dilithium peroxide (LiO) (space group P4$_{2}$/mnm), pressure: 12 GPa by r²SCAN -> static ε$_{r}$ 9.2
Sr2SeTe (space group R-3m) by PBEsol -> static ε$_{r}$ 11.7
tin monocarbide (SnC) (space group P4$_{2}$/mnm) by r²SCAN+D3(BJ) -> static ε$_{r}$ 12.4
Ba$_{2}$LuPO$_{6}$ (space group Fm$\bar{3}$m) by PBEsol -> static ε$_{r}$ 19.9
BeZn$_{3}$O$_{4}$ (space group P$\bar{4}$m2) by r²SCAN+D3(BJ) -> static ε$_{r}$ 9.1
Ba4Sr2Se3Te3 (space group P-1) by r²SCAN -> static ε$_{r}$ 12.0
InAl$_{2}$PAs$_{2}$ (space group I$\bar{4}$m2) by PBEsol (remark: doubtful) -> static ε$_{r}$ 12.9
SrPdF$_{6}$ (space group Fm$\bar{3}$m) by r²SCAN+D3(BJ) -> static ε$_{r}$ 4.1
CdIn$_{2}$GeO$_{6}$ (space group R$\bar{3}$) by PBEsol (remark: doubtful) -> static ε$_{r}$ 14.7
CsRbLi2Te2 (space group P4mm) by r²SCAN -> static ε$_{r}$ 8.3
Mg$_{4}$SSe$_{3}$ (space group Pm$\bar{3}$m), -1.5% axial strain in the [001] direction by PBEsol -> static ε$_{r}$ 19.2
KAlTe$_{2}$ (space group C2/c) by r²SCAN+D3(BJ) -> static ε$_{r}$ 7.7
BaMg$_{2}$As$_{2}$O$_{8}$ (space group R$\bar{3}$), pressure: 4.5 GPa by r²SCAN+D4 -> static ε$_{r}$ 8.2
BaMgAsBr (space group P4/nmm), biaxially strained by -2% in the (110) plane by r²SCAN -> static ε$_{r}$ 14.9
Zn$_{4}$SnGe$_{3}$N$_{8}$ (space group P1) by PBEsol (remark: doubtful) -> static ε$_{r}$ 11.3
CsK$_{2}$ScP$_{2}$O$_{8}$ (space group P$\bar{3}$m1), -2.4% axial strain in the [11$\bar{2}$0] direction by PBEsol -> static ε$_{r}$ 10.2
KRbAl2S4 (space group Pm) by r²SCAN -> static ε$_{r}$ 8.2
Ga$_{2}$SiTe (space group I$\bar{4}$2d) by PBEsol (remark: doubtful) -> static ε$_{r}$ 16.9
Mg$_{2}$Zn$_{2}$SeTe$_{3}$ (space group Cm), lattice fixed to that of Mg$_{2}$Zn$_{2}$STe$_{3}$ by PBEsol -> static ε$_{r}$ 9.3
K2HfTeO6 (space group Fm-3m), +2.4% uniaxial strain along [001], other dimensions held by r²SCAN+D3(BJ) -> static ε$_{r}$ 18.0
strontium hafnium oxide (SrHfO$_{3}$) (space group Cmcm), biaxially strained by +1.5% in the (010) plane by r²SCAN -> static ε$_{r}$ 45.9; vs measured: unstrained SrHfO3 (Pnma): static permittivity = 28 (single crystal)
hexagonal lanthanum(III) oxide (space group P$\bar{3}$m1), -0.75% axial strain in the [1$\bar{1}$00] direction by r²SCAN -> static ε$_{r}$ 25.9; vs measured: unstrained La2O3 (hexagonal, P-3m1): static permittivity = 30
Cs$_{2}$GaCl$_{5}$ (space group I4mm), lattice fixed to that of Cs$_{2}$InCl$_{5}$ by r²SCAN+D4 -> static ε$_{r}$ 5.4
RbNaBe$_{2}$P$_{2}$ (space group P4mm) by PBEsol (remark: doubtful) -> static ε$_{r}$ 12.0
calcium pyrotantalate (Ca$_{2}$Ta$_{2}$O$_{7}$) (space group Fd$\bar{3}$m) by r²SCAN (remark: doubtful: two programs disagree under PBEsol) -> static ε$_{r}$ 62.7; vs measured: Ca2Ta2O7 (monoclinic weberite polytype): static permittivity = 22.6 (ceramic, microwave frequency, corrected for porosity)
LiBa$_{4}$CuC$_{2}$O$_{10}$ (space group I$\bar{4}$2m) by PBEsol -> static ε$_{r}$ 16.7
MgScNO (space group P4/mmm) by PBEsol (remark: doubtful: two programs disagree under PBEsol) -> static ε$_{r}$ 38.1
GaPbIO6 (space group P312) by PBEsol -> static ε$_{r}$ 17.6
Cs$_{3}$RbAu$_{2}$P$_{2}$ (space group Pm) by PBEsol (remark: doubtful) -> static ε$_{r}$ 15.2
AgMg2AlSe4 (space group I-42m) by PBEsol -> static ε$_{r}$ 8.2
SrCu2SiSe2Te2 (space group C2) by PBEsol (remark: doubtful) -> static ε$_{r}$ 14.1
NaRb$_{2}$TlF$_{6}$ (space group R$\bar{3}$) by r²SCAN -> static ε$_{r}$ 8.6